Simulation summary

At the r²SCAN+D4 level, monoclinic Sb₄H₃Cl₉ (space group Pm) shows a density of 3.20 g/cm³ and an energy above competing phases of 76 meV/atom. At the r²SCAN level, rhombohedral KRuF₆ (space group R3̄) shows a volume of 14.5 Å³ per atom. According to r²SCAN, β-Cu₂P₂O₇ (space group C2/m) has an energy of formation of -1.81 eV per atom. At the r²SCAN+U level, monoclinic MnVF₅ (space group C2/m) shows a calculated band gap of 1.72 eV. According to GGA-PBE, LiLaTe (space group P63/mmc) has a calculated band gap of 0.00 eV. According to r²SCAN+rVV10, cubic Cs₂PbHgF₆ (space group Fm3̄m) has a net moment of 0.00 μB per atom. According to r²SCAN, BaBe2P2 (space group I4/mmm) has a volume of 18.1 Å³ per atom. At the r²SCAN+rVV10 level, orthorhombic OsO₂F (space group P2₁2₁2₁) shows a net moment of 0.00 μB per atom.